At the DFT-PBEsol level, Rb2SCl4 (space group I4/mmm) shows a GH of 7.13 GPa, a VRH-averaged elastic modulus E of 17.96 GPa, an elastic constant C11 of 20.47 GPa, an elastic constant C12 of 6.84 GPa and an elastic constant C13 of 8.71 GPa. According to rigid-ion Morse (force field), ZrMnO₃ (space group No. 161) has a GH of 93.06 GPa, a VRH-averaged elastic modulus E of 237.5 GPa, a VRH Poisson's ratio of 0.276, a vL (polycrystal) of 7.591 km/s, a speed of sound (shear waves, polycrystal) of 4.223 km/s and a Debye temperature ΘD from the average sound velocity of 605.6 K. According to PET-OMAD-S (machine-learned potential), Pt₃Zn₃Rh₂ (space group No. 21) has a GH of 66.89 GPa, a VRH-averaged elastic modulus E of 181.6 GPa, a VRH Poisson's ratio of 0.358, a vL (polycrystal) of 4.534 km/s, a speed of sound (shear waves, polycrystal) of 2.134 km/s and a Debye temperature ΘD from the average sound velocity of 297.1 K. According to MACE-MPA-0 (machine-learned potential), Pt₂CoGe₄ (space group No. 12) has a GH of 51.42 GPa, a VRH-averaged elastic modulus E of 135.6 GPa, a VRH Poisson's ratio of 0.319, a vL (polycrystal) of 4.279 km/s, a speed of sound (shear waves, polycrystal) of 2.206 km/s and a Debye temperature ΘD from the average sound velocity of 288.3 K. At the SevenNet-l3i5 (machine-learned potential) level, CdPt₂Cr (space group No. 123) shows a GH of 59.21 GPa, a VRH-averaged elastic modulus E of 163.1 GPa, an ω_max(Γ) of the simulation cell of 330.5 1/cm, a VRH Poisson's ratio of 0.377, a vL (polycrystal) of 4.598 km/s and a speed of sound (shear waves, polycrystal) of 2.043 km/s. At the SevenNet-l3i5 (machine-learned potential) level, Nb₃Si₅C₈ (space group No. 156) shows a GH of 76.61 GPa, a VRH-averaged elastic modulus E of 203.1 GPa, an elastic constant C11 of 328.4 GPa, an elastic constant C12 of 129.4 GPa, an elastic constant C13 of 120.2 GPa and an elastic constant C33 of 350.4 GPa. At the MACE-MPA-0 (machine-learned potential) level, PdCoTi₂ (space group No. 123) shows a GH of 37.27 GPa, a VRH-averaged elastic modulus E of 102.2 GPa, an elastic constant C11 of 178.5 GPa, an elastic constant C12 of 84.33 GPa, an elastic constant C13 of 119.6 GPa and an elastic constant C33 of 217.4 GPa. According to MACE-MPA-0 (machine-learned potential), Bi₆O₈Se (space group No. 148) has a GH of 17.78 GPa, a VRH-averaged elastic modulus E of 43.46 GPa, an elastic constant C11 of 66.66 GPa, an elastic constant C12 of 15.60 GPa, an elastic constant C13 of 11.90 GPa and an elastic constant C33 of 34.70 GPa. At the SevenNet-l3i5 (machine-learned potential) level, Ga₇As₄Sb₃ (space group No. 146) (constrained to the In₇As₄Sb₃ lattice) shows a GH of 21.12 GPa, a VRH-averaged elastic modulus E of 46.29 GPa, an elastic constant C11 of 48.66 GPa, an elastic constant C12 of 5.25 GPa, an elastic constant C13 of 3.12 GPa and an elastic constant C33 of 51.50 GPa. At the SevenNet-l3i5 (machine-learned potential) level, Al₂W₅Ti (space group No. 115) shows a GH of 81.59 GPa, a VRH-averaged elastic modulus E of 217.2 GPa, an elastic constant C11 of 367.4 GPa, an elastic constant C12 of 147.6 GPa, an elastic constant C13 of 139.0 GPa and an elastic constant C33 of 344.1 GPa. According to MACE-MPA-0 (machine-learned potential), TaOF₂ (space group No. 123) has a GH of 31.57 GPa, a VRH-averaged elastic modulus E of 86.68 GPa, an elastic constant C11 of 219.8 GPa, an elastic constant C12 of 8.64 GPa, an elastic constant C13 of 53.17 GPa and an elastic constant C33 of 426.9 GPa. According to MACE-MPA-0 (machine-learned potential), Mg2NiLi (space group Fm-3m) has a GH of 27.92 GPa, a VRH-averaged elastic modulus E of 70.54 GPa, an elastic constant C11 of 71.46 GPa, an elastic constant C12 of 38.73 GPa, an elastic constant C44 of 39.93 GPa and a VRH Poisson's ratio of 0.263.